DFT results

| Crystal | Space group | System | Functional | Remark | Result |
|---|---|---|---|---|---|
| Au₃In₂Bi | C2/m, no. 12 | - | PET-OMat-S (machine-learned potential) | - | E_f -0.04 eV atom⁻¹ |
| Pt₂OTe | - | freestanding sheet | PET-OMat-S (machine-learned potential) | - | frequency of the lowest Γ-point optical mode (negative values denote imaginary frequencies) -160.3 cm-1 |
| CuAl₃ | Cmmm, no. 65 | - | DFT (PBE) | - | incompressibility 93 GPa |
| Ba₂LaRuO₆ | R3̄, no. 148 | - | AM05 | doubtful: it includes the strain energy of another functional's geometry | E_f -2.48 eV atom⁻¹ |